trigonal SrBi2O6 in P-31m, No. 162 | r²SCAN+rVV10 | shear modulus G 39 GPa | E 101 GPa
orthorhombic NdRhIn2 in Cmcm, No. 63 | r2SCAN | shear modulus G 29 GPa | E 79 GPa